Y$_{3}$MnCo$_{8}$ intermetallic in R3m / DFT (r2SCAN) / net magnetic moment 1.2 μB per atom